Calculated properties

At the r2SCAN with hybrid band edges level, a film of Ta0.6Ga0.4O2.1 on GaN (remark: a learned potential made the glass) shows a hole barrier height of 1.552 eV.

According to r²SCAN, PtGa2 deposited on InGaP2(001) has an energy per unit interface area of 0.55 J/m^2.

According to r2SCAN+rVV10 with HSE06 band edges, a film of MoN(11-20) [P63mc] on GeO2(10-10) [P3121] (remark: this method failed a lab check: a barrier's change between two metals on one substrate) has an n-type Schottky barrier height of 0.89 eV and a p-type Schottky barrier height of 4.54 eV.

At the r2SCAN+rVV10 level, tellurium (Te) (space group P3121) shows a calculated SOC-corrected band gap of 0.14 eV. When Te (trigonal) is measured, the band gap is 0.33 eV (300 K, direct).